Calculated properties

crystal	case	functional	remark	Fermi-referenced Ru 3d5/2 XPS binding energy calibrated to a single measured peak [eV]	Ru 3d5/2 binding energy shift relative to the substrate peak [eV]
(0001) face of ruthenium with 25% of its hcp hollows filled by oxygen in a 2×2 superstructure	surface Ru atom (bonded to 9 Ru, and to 2 C of the adsorbate; 1.1 Å below the adsorbate-free surface's top heavy atom; one of 2 alike) beside reacted PhSH (split into C6H5S (on O and Ru) and H (on Ru)), coverage 0.99 per nm²	PBEsol ΔSCF on r²SCAN+rVV10 geometries	its lab check passed, but had no case like this; other products may be lower	279.67	-0.33